Task: estimate the r²SCAN+rVV10 result for tetragonal C12H16AgBF4N4O2 (P-4).
Answer: occupation n_2p per O atom 4.6, normalized first moment of the occupied O 2p projected density of states about the VBM -3.36 eV, occupation n_2p per N atom 3.6, normalized first moment of the occupied N 2p projected density of states about the VBM -3.54 eV, occupation n_1s per H atom 0.7 and normalized first moment of the occupied H 1s projected density of states about the VBM -5.09 eV